DFT results

free-standing La2O3 (01-11) thin film of 6 cation layers (hexagonal, P-3m1), indexed on a 3.9 × 3.9 × 6.1 Å cell, 2×1 cell, with 3 NH3 taken up on each face per 55 Å² cell
functional: r²SCAN+rVV10
remark: not checked against measurements
surface stress component parallel to the 7.86 Å lattice vector (positive = tensile): 1.85 N/m
surface stress f_⊥ (perpendicular to the 7.86 Å cell edge, positive for tension): 0.84 N/m
magnitude of the surface shear stress along the 7.86 Å cell edge: 0.12 N/m